[r2SCAN+rVV10//rev-vdW-DF2] C2H2* + O* → CHC* + OH* on Rh(211) (remark: not checked against measurements; the slab's lower magnetic state isn't used): reaction energy (each species adsorbed separately) = -0.64 eV